PbWS2Se2 (P2/m, No. 10) (+1.6% uniaxial deformation along [001], cell otherwise fixed) was studied in DFT (LDA) (remark: doubtful), where its average DOS within approximately ±0.2 eV of the Fermi level equals 0.363 states/eV per atom. TiTaMo6 (P4/mmm) (at 1.5 GPa) was studied in DFT-PBE, where its lattice parameter along the a axis equals 4.484 angstrom, its cell length c equals 6.343 angstrom, its crystal density equals 10.48 g/cm^3, its mean distance to the closest neighbouring atom equals 2.743 angstrom, its shortest Ta–X distance (X in the first shell) equals 2.753 angstrom and its longest Ta–neighbour distance in the first coordination sphere equals 2.753 angstrom. A freestanding sheet of MoSSe (isotropic in-plane strain of -1.5%) was studied in DFT-PBEsol, where its energy relative to the unstrained structure equals 7.104 meV/atom and its mean in-plane 2D stress (positive = tensile) equals -2.500 N/m. ordered TlCl0.5I0.5 (Amm2, No. 38) was studied in DFT (LDA), where its atomic volume equals 32.2 Å3/atom. alpha-LiAlO2 (R-3m, No. 166) (P = 12 GPa) was studied in PBE+D3, where its average electron effective mass equals 0.55 m_e. Within PBE+U, V5FeO9F3 (Amm2, No. 38) is found to have an atomic volume of 11.1 Å3/atom. Within DFT-PBEsol, Bi2RuFeO6 (R3, No. 146) (+4.5% shear deformation between [1-100] and [0001]) is found to have an average DOS within approximately ±0.2 eV of the Fermi level of 0.692 states/eV per atom, a spin polarisation in the vicinity of the Fermi level of 13.15 %, a maximum atom-resolved spin moment of 3.577 Bohr magnetons, an energy relative to the unstrained structure of 3.474 meV/atom and a shearing stress of 1.978 GPa. A freestanding sheet of W2MoS3Se3 was studied in DFT-r2SCAN, where its lattice parameter along the a axis equals 3.252 angstrom, its b equals 16.87 angstrom, its mean distance to the closest neighbouring atom equals 2.445 angstrom, its out-of-plane distance between the outermost atoms equals 3.402 angstrom, its shortest Se–X distance (X in the first shell) equals 2.528 angstrom and its longest Se–neighbour distance in the first coordination sphere equals 2.546 angstrom. Within GW (G₀W₀@PBE), w-BN (P63mc, No. 186) (under biaxial strain of -0.8% in the (11-20) plane) is found to have a calculated band gap Eg of 6.68 eV. As measured, unstrained BN (h-BN, P63/mmc) has a band gap of 6.1 eV. BaCdF4 (R-3m) was studied in HSE06@PBE, where its calculated minimum direct band gap equals 6.494 eV. VTiCN (R3m, No. 160) was studied in PET-OMAD-S (machine-learned potential), where its atomic volume equals 9.1 Å3/atom. ordered W0.5Mo0.5O2 (P21/c, No. 14) was studied in DFT-PBEsol, where its average Mo-site bond length (6 nearest neighbors) equals 2.018 angstrom. Within TPSS, La2LuAlO6 (C2/m, No. 12) (+1.6% uniaxial strain parallel to [001]) is found to have an orientationally averaged effective hole mass (harmonic average) of 1.298 m_e. CdSn5O6 (P4mm, No. 99) (at the lattice parameters of MgSn5O6) was studied in AM05, where its average DOS within approximately ±0.4 eV of the Fermi level equals 0.152 states/eV per atom. Within LAK, Mo3N2 (R-3m, No. 166) is found to have an average DOS within approximately ±0.2 eV of the Fermi level of 0.640 states/eV per atom. CaZn3S4 (P3m1, No. 156) was studied in GLLB-SC, where its average electron effective mass equals 0.23 m_e.